Computed values

## aluminum nitride, titanium dopant on an aluminum site paired with a silicon dopant on an aluminum site (Ti_Al–Si_Al), q = +1, point group C1
HSE06 at r2SCAN's lattice results
mean distance from Si to 4 N neighbours (for the defect's Si): 1.768 Å